tetragonal AlInLi₂Se₄ (I4̄, #82), substitutional Ga impurity at the Al site, sublattice concentration 1/4 by GGA-PBEsol → substitution energy 0.69 eV
tetragonal AlAgCo(100) (I4mm, #107), slab thickness = 5.8 Å by GGA-PBE → density of states within about 0.2 eV of the Fermi level 1.163 states/eV per atom